Simulation summary

| Crystal | Symmetry | System | Theory | Result |
|---|---|---|---|---|
| Zr<sub>2</sub>NiSi<sub>2</sub> | C2/m, no. 12 | - | PBEsol+DMFT | highest long-lived on-site d-electron moment in the paramagnetic (PM) phase 0.036 Bohr magnetons; max. instantaneous d moment 0.995 Bohr magnetons; quasiparticle mass enhancement 1.053 |
| Fe<sub>2</sub>Co<sub>2</sub>Al(0001) | R-3m, no. 166 | 12.4 Å film | PBEsol+DMFT | highest long-lived on-site d-electron moment in the paramagnetic (PM) phase 2.623 Bohr magnetons; max. instantaneous d moment 2.792 Bohr magnetons |
| FeCo<sub>3</sub>Si<sub>4</sub> | R3, no. 146 | substitutional As impurity at the Si site (As<sub>Si</sub>) (next to 6 Co, 1 Fe and 6 Si), 1 in 16 | PBEsol+DMFT | highest long-lived on-site d-electron moment in the paramagnetic (PM) phase 0.377 Bohr magnetons; max. instantaneous d moment 1.657 Bohr magnetons |
| Zr<sub>3</sub>CrO | Cmcm, no. 63 | - | PBEsol+DMFT | highest long-lived on-site d-electron moment in the paramagnetic (PM) phase 0.673 Bohr magnetons; max. instantaneous d moment 2.178 Bohr magnetons; quasiparticle mass enhancement 1.253 |
| MnRhTe | - | (110) film, about 11 Å thick (on the ordered crystal's own axes), with Cd for the outermost Mn | PBEsol+DMFT | highest long-lived on-site d-electron moment in the paramagnetic (PM) phase 3.907 Bohr magnetons; max. instantaneous d moment 4.010 Bohr magnetons |
| CoGeTe | Pbca, no. 61 | - | PBEsol+DMFT | highest long-lived on-site d-electron moment in the paramagnetic (PM) phase 0.040 Bohr magnetons; max. instantaneous d moment 1.286 Bohr magnetons |
| SrMn2C2 | I4/mmm | (100) surface, 3.5 Å film | PBEsol+DMFT | highest long-lived on-site d-electron moment in the paramagnetic (PM) phase 1.261 Bohr magnetons; max. instantaneous d moment 2.206 Bohr magnetons; quasiparticle mass enhancement 2.520 |
| Ni<sub>2</sub>ZrGe<sub>2</sub>(100) | I4/mmm, no. 139 | 3.8 Å film | PBEsol+DMFT | highest long-lived on-site d-electron moment in the paramagnetic (PM) phase 0.056 Bohr magnetons; max. instantaneous d moment 0.988 Bohr magnetons; quasiparticle mass enhancement 1.148 |